{"compound": "fcc lithium metal", "system": "(110) face, 10.7 Å thick layer", "method": "r2SCAN", "electronic DOS in a window of about ±0.2 eV centered on the Fermi energy [states/eV per atom]": 0.478}
{"compound": "Fe (iron)", "system": "(001) surface slab, about 13 Å thick, with tantalum in place of the outermost iron", "method": "WC", "electronic DOS in a window of about ±0.2 eV centered on the Fermi energy [states/eV per atom]": 0.974, "spin polarization around the Fermi energy [%]": 16.58, "largest atomic spin magnetic moment [μ_B]": 2.375}